Calculations on a neutral vacant Cl site in Fr2LiInCl6 (space group Fm-3m) (30-atom cell, μi = μi(pure element)) with PBEsol yield a defect formation enthalpy ΔHf of 2.7 eV.
With r2SCAN, we obtain for CoAl2Si2 (space group C2/m) a cell volume per atom of 14 Å3/atom.
With HSEsol, we obtain for Na at the Sn position in stannite Cu2ZnSnSe4 (1 in every 4 substituted) (remark: doubtful: the moment doesn't fit the electron count, so bands are partly filled on this k-mesh) a theoretical maximum gap around the Fermi energy of 0.302 eV, a theoretical E_gap (HOMO-LUMO) of 0.000 eV, a total magnetic moment per cell of 0.749 μB and a maximum local spin moment of 0.042 μB. Measurements on undoped Cu2ZnSnSe4 (kesterite) find a band gap of 1.0 eV (direct).
Calculations on Si at the As position (next to 1 Al and 3 Ga) in Ga2Al4N3As3 (space group P3m1) (1 in every 9 substituted) with PET-MAD-S 1.6 (machine-learned potential) yield an energy of substitution of 1.1 eV.
With r2SCAN, we obtain for Hf5RuZn4 (space group P4/mmm) a theoretical E_gap (HOMO-LUMO) of 0.000 eV.
Calculations on a 2D sheet of Pt3S2Te3Se with PBEsol (remark: doubtful) yield an E_vac − E_CBM of 4.5 eV.
Calculations on K2FeRuO6 (space group R-3m) with PET-OMat-S (machine-learned potential) yield a cell volume per atom of 13 Å3/atom.
With r²SCAN+SOC, we obtain for the HfZr2N (010) surface (space group Immm) (thickness t = 6.6 Å) a vacuum work function of 3.5 eV.